Calculated properties

Within rev-vdW-DF2, the band of the bend of OH bonded to Si (mixed with the motion of the slab's own bonds; the lower in wavenumber of 2 such; one mode per cell) at the reacting site after the step O-SiMe3* + ZnEt2 → O-ZnEt* + SiMe3Et (earlier: SiMe3(NMe2) binds at O-H and loses NMe2 as HNMe2) on α-cristobalite SiO2(101) slab bearing 4.9 single silanols (≡Si-OH) per square nanometer of surface (A_cell = 1.6 nm²) (remark: not checked against measurements; the product may have lower forms; less sure, as it couples to atoms that were held) is found to have an infrared intensity per cell for polarization perpendicular to the surface of 29 km/mol.